| compound | space group | method | remark | formation energy referenced to the P-31m phases of HfRuI6 and HfRuBr6 [meV atom⁻¹] |
|---|---|---|---|---|
| HfRuIBr5 | Cm | r2SCAN+D3(BJ) | doubtful: the cell and its end members may not have kept one structure | 1.929 |
| monoclinic Br4 Hf1 I2 Ru1 | C2/m | DFT-LDA | doubtful: the cell and its end members may not have kept one structure | 1.685 |